harmonic transition-state theory on optB88-vdW//rev-vdW-DF2 predicts that the reaction CH3N* → CH3* + N* on Al/Cu-terminated η2-CuAl(001) (axes b < c < a) (remark: the same calculation in rev-vdW-DF2 missed its lab check on barriers) has a 200 °C forward rate constant, log10(k/s⁻¹) of -5.7, a 300 °C forward rate constant, log10(k/s⁻¹) of -2.2, a 400 °C forward rate constant, log10(k/s⁻¹) of 0.2 and a log10 of the reverse rate coefficient in s⁻¹ per surface site at 300 °C, for unit coverages of the reacting species of -5.4.

PBEsol on HSE06 geometries gives substitutional carbon on the aluminum site next to substitutional magnesium on the aluminum site in α-alumina (charge +3, spin 3/2, about C1 symmetry, nucleus: O with 3 Al at 1.88 to 2.02 Å, with the most spin) (remark: the ground state is unsure) an a_iso(¹⁷O) of -9.97 MHz, an anisotropic ¹⁷O hyperfine coupling constant b (A∥ = a + 2b) of -28.8 MHz, an electric quadrupole interaction constant eQV_zz/h of O-17 of -7.60 MHz and an integrated spin magnetization in the atom's Voronoi volume of 0.606 electrons.